Calculated properties

amorphous In-Ga-Zn oxide (In:Ga:Zn = 2:1:1), mean spectrum of 8 random O atoms, defect-free, quenched sample 6, 1 eV broadening, energy scale calibrated to ZnO's measured peak by r²SCAN with half a core hole (remark: such values missed their lab check; a learned potential made the glass) => leading-edge position of the O K-edge XAS at σ_abs = 0.25 Mb 531.77 eV, center of gravity of the O K-edge absorption from 528 to 548 eV 538.72 eV, oxygen K-edge absorption peak energy (1st of 2 peaks) 534.6 eV, position of the 2nd of 2 oxygen K-edge absorption peaks 538.5 eV